## La$_{2}$AsSb (R-3m, rhombohedral), $\mathrm{Bi_{Sb}}$ defect, site fraction 1/7
OFR2 results
density of states within about 0.4 eV of the Fermi energy: 0.159 states/eV per atom

## Co$_{4}$ZrNbGe$_{4}$ (Cmmm, orthorhombic)
r2SCAN meta-GGA results
density of states within about 0.4 eV of the Fermi energy: 0.615 states/eV per atom
G$_{H}$: 87.82 GPa
E$_{VRH}$: 227.4 GPa
ΔH$_{mix}$ relative to Co$_{2}$ZrGe$_{2}$ (I4/mmm) and Co$_{2}$NbGe$_{2}$ (I4/mmm): 1.231 meV per atom
Poisson's ratio (Hill): 0.295
polycrystalline longitudinal sound velocity: 5.990 km s⁻¹

## Ca$_{2}$Mg$_{3}$Ag (P6$_{3}$/mmc, hexagonal)
HSE06 hybrid DFT results
density of states within about 0.4 eV of the Fermi energy: 0.516 states/eV per atom

## ZrTa3Al2C2 (P3m1), neutral Al interstitial, 32-atom cell
DFT-LDA results
density of states within about 0.4 eV of the Fermi energy: 0.308 states/eV per atom

## CsCu$_{4}$S$_{3}$ (P4/mmm, tetragonal), $\mathrm{O_{i}}$[0] defect, 32-atom supercell
r2SCAN meta-GGA results
density of states within about 0.4 eV of the Fermi energy: 0.482 states/eV per atom

## Ga6N3As2Sb (Cm), Fe substituting for Ga (site 4 of 6), 1 in 18
DFT (PBEsol) results
density of states within about 0.4 eV of the Fermi energy: 0.147 states/eV per atom
DOS spin polarization near E$_{F}$: -39.37 %
total spin magnetic moment of the cell: 3.564 Bohr magnetons
maximum local spin moment: 2.837 Bohr magnetons

## Ti5Pt3 (Cmmm)
HSE06 hybrid DFT results
density of states within about 0.4 eV of the Fermi energy: 0.761 states/eV per atom

## Co$_{3}$Ag$_{2}$PdSb$_{6}$ (R-3, rhombohedral)
DFT (PBEsol) results
density of states within about 0.4 eV of the Fermi energy: 0.636 states/eV per atom
ω$_{max}$(Γ) of the simulation cell: 223.4 cm⁻¹
ΔH$_{mix}$ relative to CoPdSb$_{2}$ (P-3m1) and CoAgSb$_{2}$ (P-3m1): 6.886 meV per atom

## AgTeF$_{6}$ (Fm-3m, cubic), $\mathrm{V_{F}}$[0] defect, 32-atom supercell
DFT (PBEsol) results
density of states within about 0.4 eV of the Fermi energy: 0.156 states/eV per atom

## Pd$_{6}$CuGa (P4/mmm, tetragonal), $\mathrm{C_{i}}$[0] defect, 32-atom supercell
HISS results
density of states within about 0.4 eV of the Fermi energy: 0.461 states/eV per atom

## SrPt$_{4}$Ga$_{2}$Al (R-3m, rhombohedral), $\mathrm{Ca_{Sr}}$ defect, site fraction 1/4
HSE12s results
density of states within about 0.4 eV of the Fermi energy: 0.308 states/eV per atom

## MgHf$_{2}$C (R3m, rhombohedral), $\mathrm{Si_{C}}$ defect, site fraction 1/7
DFT (PBEsol) results
density of states within about 0.4 eV of the Fermi energy: 0.624 states/eV per atom

## Mn$_{4}$C (Pm-3m, cubic)
r²SCAN+rVV10 results
density of states within about 0.4 eV of the Fermi energy: 0.715 states/eV per atom
DOS spin polarization near E$_{F}$: -30.35 %
maximum local spin moment: 3.994 Bohr magnetons

## Ti$_{3}$TaC (C2/m, monoclinic), $\mathrm{Si_{C}}$ defect, site fraction 1/6
vdW-DF2 results
density of states within about 0.4 eV of the Fermi energy: 1.093 states/eV per atom

## Sc$_{4}$ZrZn (P4/mmm, tetragonal)
BEEF-vdW results
density of states within about 0.4 eV of the Fermi energy: 1.383 states/eV per atom

## A15 Nb$_{3}$Au, $\mathrm{W_{Nb}}$ defect, site fraction 1/24
AM05 results
density of states within about 0.4 eV of the Fermi energy: 1.176 states/eV per atom